Computed values

| Formula | Case | Functional | Remark | Result |
|---|---|---|---|---|
| hydrolysis of the Hf–O bond in the HfO2 cluster model Hf(OH)3-OHf(OH)3 by H2O in aqueous solution | 1 further explicit water, in pure water, hydrolysis | ωB97M-V/SMD//B3LYP-D4 | this method missed its lab check; the change with temperature is unreliable; the metal has fewer neighbors than in many solids, so may react far more easily than its film; the metal may hold too few waters; ωB97M-V's barriers on metals are below measured ones; forms with a further bridge, which can be much lower, were left out | largest free energy barrier at 80 °C measured from the reactants or any preceding minimum 46.3 kJ/mol; lg(k/s⁻¹) per bond from Eyring theory in pure H2O at 80 °C 6.0; largest free energy barrier at 160 °C measured from the reactants or any preceding minimum 46.7 kJ/mol; lg(k/s⁻¹) per bond from Eyring theory in pure H2O at 160 °C 7.3 |
| indium zinc oxide (amorphous, 1 In per 1 Zn) | O atom (bonded to 3 In and 1 Zn; 2.87 Å from the defect) at an O vacancy (charge 0; the missing O was bonded to 2 In and 2 Zn; nearest metals In at 1.7 Å, In at 2.0 Å, Zn at 2.1 Å, Zn at 2.5 Å and In at 3.6 Å) | r²SCAN | not checked against measurements; a learned potential made the glass; with the core hole its sign may differ | initial-state chemical shift of the O 1s binding energy from its mean in the defect-free film 0.05 eV; O 1s binding energy shift in the initial-state approximation, relative to the same atom without the defect 0.07 eV |
| gallium zinc oxide (amorphous, 1 Ga per 5 Zn) | O atom (bonded to 2 Ga and 1 Zn; 3.48 Å from the defect) at interstitial H (charge +1; as a hydroxyl; nearest metals Zn at 2.3 Å, Zn at 2.4 Å, Zn at 2.4 Å, Ga at 2.6 Å and Zn at 3.1 Å) | r²SCAN | such values missed their lab check; a learned potential made the glass; includes a lasting rearrangement of the glass | ¹⁷O NMR quadrupolar coupling parameter C_Q 4.80 MHz; asymmetry parameter η of the electric field gradient tensor 0.63 |
| vacancy-compensated Y-doped Pca2₁ HfO2, Y on 12.5% of cation sites and vacancies on 3.12% of O sites | (001) film at +2% biaxial strain, one quasi-random Hf28Y4O62 cell, single domain, axis 1 the long one and 3 along the polarization as counted from fluorite | GGA-PBEsol | not checked against measurements | clamped-film piezoelectric coefficient d33,f along the film normal -6.02 pm/V |